DFT results

Calculations on the reaction IrF6* → IrF5* + F* on Ir(211) precovered with 5.5 H per nm² (1.09 nm² cell) with harmonic transition-state theory on RPBE//rev-vdW-DF2 (remark: may be too fast, as any rise to the separated fragments isn't counted) yield a log10(k_1/s⁻¹), forward step, T = 200 °C of 8.3, a log10(k_1/s⁻¹), forward step, T = 300 °C of 9.0, a log10(k_1/s⁻¹), forward step, T = 400 °C of 9.5 and a log10 of the probability of reaction per impinging gas molecule at 300 °C, provided the layer does not block it of -0.3. With harmonic transition-state theory on rev-vdW-DF2, we obtain for the elementary step Mo(CH2CHCH2)4* → Mo(CH2CHCH2)3(CH2CHCH)* + H* on H-covered Mo(110) with 11.4 preadsorbed H atoms per nm² (slab area 1.75 × 10⁻¹⁴ cm² per cell) (remark: this method missed its lab check on clean surfaces' barriers; may be too fast, as any rise to the separated fragments isn't counted) a log10(k_1/s⁻¹), forward step, T = 200 °C of 8.6, a log10(k_1/s⁻¹), forward step, T = 300 °C of 9.2 and a log10(k_1/s⁻¹), forward step, T = 400 °C of 9.7. Calculations on NH3* → NH2* + H* on Ru(10-15) with 1.2 chd per nm² (1.69 nm² cell, chd: 1,3-cyclohexadiene) with harmonic transition-state theory on r2SCAN+rVV10//rev-vdW-DF2 (remark: the same calculation in rev-vdW-DF2 missed its lab check on clean surfaces' barriers) yield a log10(k_1/s⁻¹), forward step, T = 200 °C of 4.1, a log10(k_1/s⁻¹), forward step, T = 300 °C of 5.5, a log10(k_1/s⁻¹), forward step, T = 400 °C of 6.5 and a log10(k_rev/s⁻¹) at 300 °C, per site at unit coverages of -1.4. With harmonic transition-state theory on rev-vdW-DF2, we obtain for the reaction Ru(cyclo[CH2CHCHCHCHCH])(C6H6)* → Ru(C6H6)* + cyclo[CH2CHCHCHCHCH]* on Al/Ru-terminated RuAl(110) (remark: this method missed its lab check on barriers; an adsorbate's ring lies on the surface, and has nearly left its metal) a log10(k_1/s⁻¹), forward step, T = 200 °C of 7.7, a log10(k_1/s⁻¹), forward step, T = 300 °C of 8.7 and a log10(k_1/s⁻¹), forward step, T = 400 °C of 9.4.